Calculated properties

MAX-phase Ti2GeC by r²SCAN => phonon-limited resistivity at 300 K 19.0 μΩ cm; vs lab value: resistivity = 30 μΩ cm (211 MAX phase, 300 K)
Sr2Au3ZnGe4 (P-4m2, tetragonal) by PBEsol+SOC => phonon-limited resistivity at 300 K 32.0 μΩ cm
Ta3MnRu4 (Pmmm) by GGA-PBEsol => phonon-limited resistivity at 300 K 54.0 μΩ cm
Ru5PdAl6 (Immm) by r²SCAN => phonon-limited resistivity at 300 K 12.0 μΩ cm
InTi4N3 (P6_3/mmc, hexagonal) by r²SCAN => phonon-limited resistivity at 300 K 67.0 μΩ cm
BaPd2In3 (Cmcm, orthorhombic) by r²SCAN => phonon-limited resistivity at 300 K 42.0 μΩ cm
CaGa2 (P6_3/mmc, hexagonal) by r²SCAN => phonon-limited resistivity at 300 K 31.0 μΩ cm
Nb6Zn7 (R-3m, rhombohedral) by r²SCAN => phonon-limited resistivity at 300 K 49.0 μΩ cm
Nd4MgIr (F-43m, cubic) by r²SCAN => phonon-limited resistivity at 300 K 190.0 μΩ cm
ErFe4B (P6/mmm, hexagonal) by GGA-PBEsol => phonon-limited resistivity at 300 K 31.0 μΩ cm
diiridium phosphide (Fm-3m, cubic) by r²SCAN => phonon-limited resistivity at 300 K 3.9 μΩ cm
Y3SnC (Pm-3m) by PBEsol+SOC => phonon-limited resistivity at 300 K 29.0 μΩ cm
BaPt5 (P6/mmm, hexagonal) by PBEsol+SOC => phonon-limited resistivity at 300 K 26.0 μΩ cm
Ti6Si2B (P-62m, hexagonal) by r²SCAN => phonon-limited resistivity at 300 K 28.0 μΩ cm
Nb3AsTe3 (P63/m) by r²SCAN => phonon-limited resistivity at 300 K 140.0 μΩ cm
Sc5Co4Si10 (P4/mbm, tetragonal) by GGA-PBEsol => phonon-limited resistivity at 300 K 71.0 μΩ cm
Zr5CSb3 (P6_3/mcm, hexagonal) by PBEsol+SOC => phonon-limited resistivity at 300 K 140.0 μΩ cm
TbPdGa (Pnma) by r²SCAN => phonon-limited resistivity at 300 K 48.0 μΩ cm
dihafnium sulfide (P6_3/mmc, hexagonal) by r²SCAN => phonon-limited resistivity at 300 K 44.0 μΩ cm
ordered NiGe0.75Si0.25 (P2_1/m, monoclinic) by GGA-PBEsol => phonon-limited resistivity at 300 K 11.0 μΩ cm
Pt2PdIn (P4/mmm, tetragonal) by PBEsol+SOC => phonon-limited resistivity at 300 K 24.0 μΩ cm
La5PtSe4 (I4/mmm, tetragonal) by r²SCAN => phonon-limited resistivity at 300 K 66.0 μΩ cm
FeCoRh4Ga2 (P4/mmm, tetragonal) by GGA-PBEsol => phonon-limited resistivity at 300 K 6.5 μΩ cm
cubic perovskite strontium chromite (Pm-3m, cubic) by GGA-PBEsol => phonon-limited resistivity at 300 K 32.0 μΩ cm; vs lab value: resistivity = 400 μΩ cm (perovskite, 300 K)
NbTe3 (Cmcm, orthorhombic) by PBEsol+SOC => phonon-limited resistivity at 300 K 57.0 μΩ cm
CaSn3 (Pm-3m, cubic) by PBEsol+SOC => phonon-limited resistivity at 300 K 22.0 μΩ cm
YRhSi (Pnma) by r²SCAN => phonon-limited resistivity at 300 K 52.0 μΩ cm
CaIrGe3 (I4mm, tetragonal) by r²SCAN => phonon-limited resistivity at 300 K 32.0 μΩ cm
CaCu5-type LaCu5 (P6/mmm) by r²SCAN => phonon-limited resistivity at 300 K 23.0 μΩ cm
Mn2CoSn3 (Cmmm, orthorhombic) by GGA-PBEsol => phonon-limited resistivity at 300 K 16.0 μΩ cm
ThRu (Cmcm) by r²SCAN => phonon-limited resistivity at 300 K 29.0 μΩ cm
PrPdIn (P-62m, hexagonal) by r²SCAN => phonon-limited resistivity at 300 K 76.0 μΩ cm